DFT results

| compound | space group | experiment | functional | result |
|---|---|---|---|---|
| Sc$_{3}$Sb$_{2}$Se | Immm | - | r²SCAN+rVV10 | mass per unit volume 5.38 g/cm^3; formation energy with respect to competing phases 18 meV/atom; cohesive energy (E$_{coh}$) 4.84 eV/atom; DOS at E$_{F}$ 0.36 per eV per atom |
| K2WO4 | C2/m | density = 4.208 g/cm³ (monoclinic) | r2SCAN meta-GGA | mass per unit volume 4.24 g/cm^3; formation energy with respect to competing phases -105 meV/atom; cohesive energy (E$_{coh}$) 5.38 eV/atom |
| Zr2SiAsPo2 | P-4m2 | - | rev-vdW-DF2 | mass per unit volume 7.90 g/cm^3; DOS at E$_{F}$ 0.26 per eV per atom |
| Cu2GaAlSe4 | I-4 | - | r²SCAN+rVV10 | mass per unit volume 5.22 g/cm^3; formation energy with respect to competing phases 1 meV/atom; cohesive energy (E$_{coh}$) 3.88 eV/atom |
| Hf2Ti2C3 | R-3m | - | r2SCAN meta-GGA | mass per unit volume 8.90 g/cm^3; formation energy with respect to competing phases 77 meV/atom; DOS at E$_{F}$ 0.49 per eV per atom |
| Y2O2(O2) | C2/m | - | r²SCAN+rVV10 | mass per unit volume 5.24 g/cm^3; formation energy with respect to competing phases -15 meV/atom; cohesive energy (E$_{coh}$) 6.62 eV/atom |
| TlBSe$_{3}$ | Cc | - | r²SCAN+rVV10 | mass per unit volume 6.25 g/cm^3; formation energy with respect to competing phases -2 meV/atom; cohesive energy (E$_{coh}$) 3.64 eV/atom |
| Sc3Se2S2 | C2/m | - | r²SCAN+rVV10 | mass per unit volume 3.95 g/cm^3; formation energy with respect to competing phases 15 meV/atom; cohesive energy (E$_{coh}$) 5.56 eV/atom; DOS at E$_{F}$ 0.34 per eV per atom |
| TaHoO$_{4}$ | C2/c | - | r2SCAN meta-GGA | mass per unit volume 9.39 g/cm^3; formation energy with respect to competing phases -66 meV/atom |
| AgCuZnGeTe4 | I-4 | - | r2SCAN meta-GGA | mass per unit volume 5.91 g/cm^3; formation energy with respect to competing phases 3 meV/atom; cohesive energy (E$_{coh}$) 2.88 eV/atom |
| Heusler InMnPd$_{2}$ | - | - | r2SCAN meta-GGA | mass per unit volume 9.78 g/cm^3; formation energy with respect to competing phases -5 meV/atom; cohesive energy (E$_{coh}$) 4.02 eV/atom; DOS at E$_{F}$ 0.41 per eV per atom |
| Bi2TeS2 | R3m | - | r²SCAN+rVV10 | mass per unit volume 7.03 g/cm^3; formation energy with respect to competing phases 21 meV/atom; cohesive energy (E$_{coh}$) 3.13 eV/atom |
| FeCdO$_{4}$ | P2/c | - | r2SCAN meta-GGA | mass per unit volume 5.71 g/cm^3; formation energy with respect to competing phases 176 meV/atom; cohesive energy (E$_{coh}$) 3.82 eV/atom |
| Cu$_{6}$CaGe$_{2}$ | P4/mmm | - | DFT (PBEsol) | mass per unit volume 7.22 g/cm^3; formation energy with respect to competing phases 48 meV/atom; DOS at E$_{F}$ 0.30 per eV per atom |
| Au$_{2}$Y$_{5}$ | C2/c | - | r2SCAN meta-GGA | mass per unit volume 7.02 g/cm^3; formation energy with respect to competing phases 28 meV/atom; cohesive energy (E$_{coh}$) 4.50 eV/atom; DOS at E$_{F}$ 0.84 per eV per atom |
| antiperovskite AlLa$_{3}$C | - | - | r²SCAN+rVV10 | mass per unit volume 5.39 g/cm^3; formation energy with respect to competing phases 40 meV/atom; cohesive energy (E$_{coh}$) 5.11 eV/atom; DOS at E$_{F}$ 0.62 per eV per atom |
| Ta$_{3}$FeS$_{6}$ | P6$_{3}$22 | - | r2SCAN meta-GGA | mass per unit volume 7.40 g/cm^3; formation energy with respect to competing phases -11 meV/atom; cohesive energy (E$_{coh}$) 5.79 eV/atom; DOS at E$_{F}$ 0.34 per eV per atom |
| NbCu$_{3}$Se$_{2}$S$_{2}$ | Cmm2 | - | r2SCAN meta-GGA | mass per unit volume 4.86 g/cm^3; formation energy with respect to competing phases -1 meV/atom; cohesive energy (E$_{coh}$) 4.29 eV/atom |
| ZnTe6O13 | R-3 | - | r2SCAN meta-GGA | mass per unit volume 6.00 g/cm^3; formation energy with respect to competing phases 8 meV/atom; cohesive energy (E$_{coh}$) 3.72 eV/atom |
| Li6Au3In | P21/m | - | r2SCAN meta-GGA | mass per unit volume 7.72 g/cm^3; formation energy with respect to competing phases 25 meV/atom; cohesive energy (E$_{coh}$) 2.67 eV/atom; DOS at E$_{F}$ 0.24 per eV per atom |
| Ag3VO4 | C2/c | - | r2SCAN meta-GGA | mass per unit volume 6.30 g/cm^3; formation energy with respect to competing phases -49 meV/atom; cohesive energy (E$_{coh}$) 4.33 eV/atom |
| Be$_{2}$Co$_{7}$Tb$_{3}$ | R$\bar{3}$m | - | r2SCAN meta-GGA | mass per unit volume 8.97 g/cm^3; formation energy with respect to competing phases 15 meV/atom; DOS at E$_{F}$ 0.62 per eV per atom |
| PtBa | P6$_{3}$/mmc | - | DFT (PBEsol) | mass per unit volume 9.44 g/cm^3; formation energy with respect to competing phases -34 meV/atom; DOS at E$_{F}$ 0.24 per eV per atom |
| Sm2MgCu2 | P4/mbm | - | r2SCAN meta-GGA | mass per unit volume 6.70 g/cm^3; formation energy with respect to competing phases -16 meV/atom; DOS at E$_{F}$ 0.88 per eV per atom |